First-principles data

1. Zr-Co-Sn compound Zr$_{2}$Co$_{2}$Sn (P4/mbm), -1.5% uniaxial strain along [001]: r2SCAN density of states within about 0.2 eV of the Fermi level 0.685 states/eV per atom, energy relative to the unstrained cell 1.466 meV/atom, uniaxial stress, positive in tension -1.946 GPa
2. Zr-Co-Ni-Zn compound ZrCoNiZn (F222), +3% biaxial strain in the (110) plane: MS0 density of states within about 0.2 eV of the Fermi level 0.494 states/eV per atom, mean Fermi velocity 3.949 10⁵ m/s
3. SiC (P$\bar{4}$m2), -1% biaxial strain in the (001) plane: HSE06 density of states within about 0.2 eV of the Fermi level 0.152 states/eV per atom
4. PrPd2In (Fm-3m): PBEsol+SOC density of states within about 0.2 eV of the Fermi level 2.212 states/eV per atom, largest spin moment on one atom 1.828 μB, largest orbital moment on one atom, in size 1.645 μB
5. Cr-Sn compound Cr$_{3}$Sn (Pm$\bar{3}$n), on the lattice of Cr3Al: r2SCAN density of states within about 0.2 eV of the Fermi level 0.754 states/eV per atom, shear modulus (Hill average) 145.1 GPa, Young's modulus (Hill average) 385.6 GPa, elastic constant C11 614.6 GPa, elastic constant C12 253.7 GPa, elastic constant C44 125.4 GPa
6. TaB (Cmcm), +1% biaxial strain in the (001) plane: HSE06 density of states within about 0.2 eV of the Fermi level 0.187 states/eV per atom, mean Fermi velocity 7.405 10⁵ m/s
7. ordered SrNiSi$_{0.5}$Ge$_{2.5}$ (Amm2): BLYP density of states within about 0.2 eV of the Fermi level 0.370 states/eV per atom
8. Li-Hf-Rh-Zn compound LiHfRh$_{4}$Zn$_{2}$ (P4/mmm): optB86b-vdW density of states within about 0.2 eV of the Fermi level 0.520 states/eV per atom
9. palladium silicide Pd$_{3}$Si$_{4}$ (R$\bar{3}$m), +2.4% biaxial strain in the (0001) plane: r2SCAN density of states within about 0.2 eV of the Fermi level 0.302 states/eV per atom, energy relative to the unstrained cell 12.71 meV/atom, mean in-plane stress, positive in tension 5.411 GPa
10. Nb-Ru compound Nb$_{8}$Ru (I4/mmm): r2SCAN density of states within about 0.2 eV of the Fermi level 0.963 states/eV per atom
11. Co2AuSn4 (R-3m), at 10 GPa: OFR2 density of states within about 0.2 eV of the Fermi level 0.453 states/eV per atom
12. titanium ruthenium iridium silicide TiRuIr$_{2}$Si$_{5}$ (P3m1): PBEsol density of states within about 0.2 eV of the Fermi level 0.478 states/eV per atom
13. Co-Pd compound CoPd$_{2}$ (Immm): PBEsol density of states within about 0.2 eV of the Fermi level 0.957 states/eV per atom, mean Fermi velocity 3.278 10⁵ m/s, spin polarisation near the Fermi level -71.49 %, shear modulus (Hill average) 85.24 GPa, Young's modulus (Hill average) 225.1 GPa, largest spin moment on one atom 2.014 μB
14. Fe$_{2}$Cd$_{2}$Ge$_{2}$N (C2/m): PBEsol density of states within about 0.2 eV of the Fermi level 0.472 states/eV per atom
15. Ir-Sn compound IrSn$_{2}$ (Fm$\bar{3}$m), +1.6% biaxial strain in the (001) plane, other dimensions held: r2SCAN density of states within about 0.2 eV of the Fermi level 0.433 states/eV per atom, mean Fermi velocity 7.689 10⁵ m/s, energy relative to the unstrained cell 9.188 meV/atom, mean in-plane stress, positive in tension 4.194 GPa
16. FeRhPt (I4mm), +2.4% shear strain between [001] and [100]: r²SCAN+SOC (remark: not the ground state) density of states within about 0.2 eV of the Fermi level 0.957 states/eV per atom, largest spin moment on one atom 3.232 μB, largest orbital moment on one atom, in size 0.056 μB